Calculated properties

Bi$_{3}$SbSeTe$_{5}$ (Cm) by r²SCAN+D3(BJ) -> heat of formation -0.26 eV/atom